Calculated properties

W<sub>2</sub>MoCo<sub>3</sub> (Pmm2, orthorhombic), neutral antisite Mo on the W sublattice (MoW) (next to 9 Co, 1 Mo and 2 W), supercell size: 36 atoms, reference: pure elements by LAK (remark: doubtful: it includes the strain energy of another functional's geometry) => defect formation enthalpy ΔH<sub>f</sub> 0.01 eV
BeCuGaSe<sub>3</sub> (Cm, monoclinic) by GGA-PBEsol => elastic-constant Debye temperature T<sub>D</sub> 318.3 K
Zn4CdIn3Ga4 (I4mm) by GGA-PBEsol (remark: doubtful) => enthalpy of mixing ΔH<sub>mix</sub> from the P4/nmm end members ZnInGa and ZnCdGa 2.039 meV atom⁻¹
LaYPd6 (P4/mmm), neutral Y-on-Pd antisite (next to 8 Pd and 4 Y), 32-atom cell, from the pure elements by HSE06 hybrid DFT (remark: doubtful: it includes the strain energy of another functional's geometry) => defect formation enthalpy ΔH<sub>f</sub> 0.85 eV
Pt<sub>4</sub>Cu<sub>3</sub>Al<sub>3</sub> (P3m1, trigonal), (11-20) slab, t<sub>film</sub> = 8.3 Å by r2SCAN+SOC => N(E) within ~0.2 eV of E<sub>F</sub> 0.356 states/eV per atom
VRu<sub>3</sub>Si<sub>2</sub> (P4/mmm, tetragonal), (110) slab, t<sub>film</sub> = 8.2 Å by HSE06 hybrid DFT (remark: doubtful: it includes the strain energy of another functional's geometry) => surface energy per unit area 2.10 J/m²
Hf<sub>5</sub>S<sub>6</sub>Se<sub>2</sub>Te<sub>2</sub> (Cm, monoclinic), vanadium-for-Hf substitution (next to 4 S, 1 Se and 1 Te), 1 of 10 replaced by r2SCAN+rVV10 (remark: doubtful: it includes the strain energy of another functional's geometry) => substitution energy 2.30 eV
Ga<sub>6</sub>P<sub>4</sub>AsSb (P3m1, trigonal), neutral P vacancy (VP) (site 4 of 4), 36 atoms per supercell by HSE06 hybrid DFT (remark: doubtful: the moment doesn't fit the electron count, so bands are partly filled on this k-mesh) => computed E<sub>LUMO</sub> − E<sub>HOMO</sub> 0.000 eV, M<sub>tot</sub> per cell 1.992 Bohr magnetons, maximum spin magnetic moment on a single atom 0.154 Bohr magnetons
La<sub>4</sub>Zn<sub>3</sub>Ga (R-3m, rhombohedral), Y-for-La substitution (YLa) (next to 1 Ga and 7 Zn), 1 of 16 replaced by r2SCAN+D3(BJ) => N(E) within ~0.4 eV of E<sub>F</sub> 0.872 states/eV per atom
ScBiS2, (010) film, about 7 Å thick ({11-20} on the underlying hexagonal axes) by GGA-PBEsol (remark: doubtful) => N(E) within ~0.2 eV of E<sub>F</sub> 0.119 states/eV per atom
Ir2CoAl (P3m1), (11-20) surface, 8.1 Å film by HSE06 hybrid DFT => computed band gap E<sub>g</sub> 0.00 eV
RaCd<sub>2</sub>As<sub>2</sub> (P-3m1, trigonal) by r2SCAN meta-GGA => mean atomic volume 28.8 Å3/atom